First-principles data

Compound, System, Functional, Remark, Result
bare Ru(0001), "reaction MoO2Cl2 → MoO2Cl* + Cl* at a full inhibitor layer of butanal (bound by butanal → C4H7O* + ½ H2; 3.8 per nm²), 1.57 nm² cell, gas at 10 Pa", transition-state theory on r2SCAN+rVV10, "not checked against measurements; from a constrained structure, not a true saddle; no saddle was found; the product can fall back, so it assumes a further step that takes 1 s; with estimated vibrations", "log10 of the net rate per site in s⁻¹, ignoring competing reactions (250 °C) -0.6; log10 of the net rate per site in s⁻¹, ignoring competing reactions (400 °C) -3.2; log10 of the net rate per site in s⁻¹, ignoring competing reactions (550 °C) -5.0"
(2×1) oxygen-covered W(110) surface (½ ML in threefold sites), "reaction HfCl4 → HfCl3* + Cl* at a full inhibitor layer of butanethiol (bound by BuSH → C4H9S* + ½ H2; 5.3 per nm²), at a gas pressure of 10 Pa, in a 1.70 nm² simulation cell", transition-state theory on r2SCAN+rVV10, "not checked against measurements; from a constrained structure, not a true saddle; the final products' energy is unknown; with estimated vibrations", "log10 of the net rate per site in s⁻¹, ignoring competing reactions (150 °C) -52.3; log10 of the net rate per site in s⁻¹, ignoring competing reactions (250 °C) -42.4; log10 of the net rate per site in s⁻¹, ignoring competing reactions (350 °C) -35.6"
clean TiN(100), "reaction [C6H5N]H* + Mn(iPr-amd)2 → [C6H5N]Mn(iPr-amd)* + HiPr-amd (Mn(iPr-amd)2 = bis(N,N'-diisopropylacetamidinato)manganese) at a full inhibitor layer of aniline (bound by aniline → C6H6N* + ½ H2; 4.5 per nm²), at a gas pressure of 10 Pa, in a 1.78 nm² simulation cell", transition-state theory on optB88-vdW//r2SCAN+rVV10, "not checked against measurements; a structure isn't fully relaxed; from a constrained structure, not a true saddle; the final products' energy is unknown; with estimated vibrations", "log10 of the net rate per site in s⁻¹, ignoring competing reactions (150 °C) -56.8; log10 of the net rate per site in s⁻¹, ignoring competing reactions (250 °C) -46.9; log10 of the net rate per site in s⁻¹, ignoring competing reactions (350 °C) -40.1"
a-SiO2 slab with 4.1 surface OH per nm², "reaction O-H* + Mn(iPr-amd)2 → O-Mn(iPr-amd)* + HiPr-amd (Mn(iPr-amd)2 = bis(N,N'-diisopropylacetamidinato)manganese), at a gas pressure of 10 Pa, in a 1.45 nm² simulation cell", transition-state theory on HSE06-D3(BJ)//r2SCAN+rVV10, r2SCAN+rVV10 missed its lab check on sticking probabilities; an upper limit; no saddle was found; one patch of a glass that a learned potential made; the slab has a lower form, "log10 of the net rate per site in s⁻¹, ignoring competing reactions (150 °C) 4.1; log10 of the net rate per site in s⁻¹, ignoring competing reactions (250 °C) 4.1; log10 of the net rate per site in s⁻¹, ignoring competing reactions (350 °C) 4.1; log10 of the net rate per site in s⁻¹, ignoring competing reactions (450 °C) 4.0"
"amorphous MoO3, OH coverage 4.1 nm⁻² (native MoOx model)", "reaction Ru(EtCp)2 → C14H17Ru* + H* (by C-H scission; Ru(EtCp)2 = bis(ethylcyclopentadienyl)ruthenium) at a full inhibitor layer of ethanol (bound by EtOH + OH* → C2H5O* + H2O; 3.4 per nm²), less one molecule per cell,, at a gas pressure of 10 Pa, in a 1.46 nm² simulation cell", transition-state theory on optB88-vdW//r2SCAN+rVV10, "not checked against measurements; from a constrained structure, not a true saddle; its electronic state is in doubt; one patch of a glass that a learned potential made; the adsorbed precursor is ionized, so this holds only at about one per cell; the product can fall back, so it assumes a further step that takes 1 s; with estimated vibrations", "log10 of the net rate per site in s⁻¹, ignoring competing reactions (150 °C) -3.2; log10 of the net rate per site in s⁻¹, ignoring competing reactions (250 °C) -2.8; log10 of the net rate per site in s⁻¹, ignoring competing reactions (350 °C) -4.5"
a-HfO2 slab with 6.7 surface OH per nm², "reaction O-H* + Si2H6 → O-SiH2(SiH3)* + H2, at a gas pressure of 10 Pa, in a 1.19 nm² simulation cell", transition-state theory on optB88-vdW//r2SCAN+rVV10, r2SCAN+rVV10 missed its lab check on sticking probabilities; one patch of a glass that a learned potential made, "log10 of the net rate per site in s⁻¹, ignoring competing reactions (150 °C) -1.7; log10 of the net rate per site in s⁻¹, ignoring competing reactions (250 °C) -1.4; log10 of the net rate per site in s⁻¹, ignoring competing reactions (350 °C) -1.2; log10 of the net rate per site in s⁻¹, ignoring competing reactions (450 °C) -1.1"
clean (111) surface of copper, "reaction [C6H6N]* + Hf(MeCp)2Me2 → Me* + [C6H6N]Hf(MeCp)2Me (Hf(MeCp)2Me2 = dimethylbis(methylcyclopentadienyl)hafnium) at a full inhibitor layer of aniline (bound by aniline → C6H6N* + ½ H2; 5.4 per nm²), at a gas pressure of 10 Pa, in a 1.48 nm² simulation cell", transition-state theory on r2SCAN+rVV10, "not checked against measurements; a surface atom is drawn up, over an unknown barrier; an inhibitor lifts off the surface, over an unknown barrier; an unconfirmed saddle; the separated products may be too high; with estimated vibrations", "log10 of the net rate per site in s⁻¹, ignoring competing reactions (150 °C) -24.1; log10 of the net rate per site in s⁻¹, ignoring competing reactions (250 °C) -19.1; log10 of the net rate per site in s⁻¹, ignoring competing reactions (350 °C) -16.2"
(0001) facet of hexagonal La2O3 bearing 10.0 hydroxyl (OH) groups per square nanometer, "reaction MoCl5 → MoCl4* + Cl*, at a gas pressure of 10 Pa, in a 1.20 nm² simulation cell", transition-state theory on rev-vdW-DF2//r2SCAN+rVV10, "this method missed its lab check on sticking probabilities; a higher saddle may lie on the way; a lower path may exist; includes a rearrangement of the surface; other bonds change too; the product can fall back, so it assumes a further step that takes 1 s; the slab has a lower form; the surface has many forms, and lower ones may exist", "log10 of the net rate per site in s⁻¹, ignoring competing reactions (150 °C) -0.3; log10 of the net rate per site in s⁻¹, ignoring competing reactions (250 °C) 0.0; log10 of the net rate per site in s⁻¹, ignoring competing reactions (350 °C) 0.2; log10 of the net rate per site in s⁻¹, ignoring competing reactions (450 °C) 0.3"
"amorphous Si3N4 with 4.3 NH2 and 4.3 NH per nm², carrying the product of N-H* + CoCp2 → N-Co(C5H5)* + CpH", "reaction Co(C5H5)* + H2 → CoH(C5H5)* + H* (with that H on an atom that held the fragment), at a gas pressure of 10 Pa, in a 1.16 nm² simulation cell", transition-state theory on rev-vdW-DF2//r2SCAN+rVV10, "not checked against measurements; a bond of the adsorbed molecule is much longer than in the gas; includes a rearrangement of the surface; its edge-sharing tetrahedra may be unusually reactive; one patch of a glass that a learned potential made; the precursor's own reaction is doubtful; the product can fall back, so it assumes a further step that takes 1 s; the reference surface relaxed to a lower form; the slab has a lower form", "log10 of the net rate per site in s⁻¹, ignoring competing reactions (150 °C) -6.6; log10 of the net rate per site in s⁻¹, ignoring competing reactions (250 °C) -7.3; log10 of the net rate per site in s⁻¹, ignoring competing reactions (350 °C) -7.9; log10 of the net rate per site in s⁻¹, ignoring competing reactions (450 °C) -8.3"
a-Al2O3 slab with 7.2 surface OH per nm², "reaction O-H* + MoCl5 → O-MoCl4* + HCl at a full inhibitor layer of octylphosphonic acid (bound by OctPO3H2 → OctPO3H2*; 4.5 per nm²), less one molecule per cell,, at a gas pressure of 10 Pa, in a 1.11 nm² simulation cell", transition-state theory on HSE06-D3(BJ)//r2SCAN+rVV10, "not checked against measurements; a product has no bond to the surface, and might desorb; a surface atom is drawn up, over an unknown barrier; from a constrained structure, not a true saddle; one patch of a glass that a learned potential made; the reference layer relaxed to a lower form; the slab has a lower form; the true top may be higher; with estimated vibrations", "log10 of the net rate per site in s⁻¹, ignoring competing reactions (250 °C) -6.0; log10 of the net rate per site in s⁻¹, ignoring competing reactions (400 °C) -5.2; log10 of the net rate per site in s⁻¹, ignoring competing reactions (550 °C) -4.6"
clean (110) surface of molybdenum, "reaction C3H10NSi* → CH3* + C2H7NSi* at a full inhibitor layer of hexamethyldisilazane (bound by SiMe3(NHSiMe3) → SiC3H10N* + SiC3H9*; 1.3 per nm²), 1.54 nm² surface unit cell", transition-state theory on r2SCAN+rVV10, "this method missed its lab check on layers' densities and losses; faster ways of decomposing weren't searched; the product can fall back, so it assumes a further step that takes 1 s; the products may lie far above their lowest places; with estimated vibrations", "log10 of the net rate per site in s⁻¹, ignoring competing reactions (150 °C) 3.2; log10 of the net rate per site in s⁻¹, ignoring competing reactions (250 °C) 4.9; log10 of the net rate per site in s⁻¹, ignoring competing reactions (350 °C) 4.6; log10 of the net rate per site in s⁻¹, ignoring competing reactions (450 °C) 3.8"
"Cu2O(100) with 5.6 bridging OH per nm² (a model of copper's native oxide), carrying the product of Ru(cymene)(chd) → C16H21Ru* + H* (by C-H scission, and then H2O leaves to the gas, taking the surface's OH with it)", "reaction Ru(cymene)(C6H7)* + H2 → Ru(C6H7)(H2)* + cymene (with the co-reactant's H-H bond parted), at a gas pressure of 10 Pa, in a 1.43 nm² simulation cell", transition-state theory on optB88-vdW//r2SCAN+rVV10, "not checked against measurements; a lower path may exist; crowded by its periodic images; from a constrained structure, not a true saddle; the precursor's own reaction is doubtful; with estimated vibrations", "log10 of the net rate per site in s⁻¹, ignoring competing reactions (150 °C) -13.7; log10 of the net rate per site in s⁻¹, ignoring competing reactions (250 °C) -10.3; log10 of the net rate per site in s⁻¹, ignoring competing reactions (350 °C) -8.0; log10 of the net rate per site in s⁻¹, ignoring competing reactions (450 °C) -6.3"
wurtzite-phase ZnO(0001) hydroxylated to a coverage of 5.6 bridge-bonded OH per nm², "reaction O-[C3H9Si]* + Ru(EtCp)2 → O-Ru(EtCp)* + [C3H9Si]EtCp (Ru(EtCp)2 = bis(ethylcyclopentadienyl)ruthenium) at a full inhibitor layer of (dimethylamino)trimethylsilane (bound by SiMe3(NMe2) + H* → SiC3H9* + C2H7N; 2.8 per nm²), less one molecule per cell,, at a gas pressure of 10 Pa, in a 1.44 nm² simulation cell", transition-state theory on HSE06-D3(BJ)//r2SCAN+rVV10, "not checked against measurements; from a constrained structure, not a true saddle; the final products' energy is unknown; the polar slab has an unscreened field; with estimated vibrations", "log10 of the net rate per site in s⁻¹, ignoring competing reactions (150 °C) -52.8; log10 of the net rate per site in s⁻¹, ignoring competing reactions (250 °C) -42.9; log10 of the net rate per site in s⁻¹, ignoring competing reactions (350 °C) -36.3"
"amorphous WO3 surface bearing 4.1 OH groups per square nanometer, a model of the native oxide on W metal", "reaction Mo(MeCp)(CO)2(NO) → Mo(MeCp)(CO)(NO)* + CO (Mo(MeCp)(CO)2(NO) = dicarbonyl(methylcyclopentadienyl)(nitrosyl)molybdenum), at a gas pressure of 10 Pa, in a 1.46 nm² simulation cell", transition-state theory on rev-vdW-DF2//r2SCAN+rVV10, this method missed its lab check on sticking probabilities; a lower path may exist; one patch of a glass that a learned potential made; with estimated vibrations, "log10 of the net rate per site in s⁻¹, ignoring competing reactions (150 °C) -9.3; log10 of the net rate per site in s⁻¹, ignoring competing reactions (250 °C) -7.8; log10 of the net rate per site in s⁻¹, ignoring competing reactions (350 °C) -6.8; log10 of the net rate per site in s⁻¹, ignoring competing reactions (450 °C) -6.0"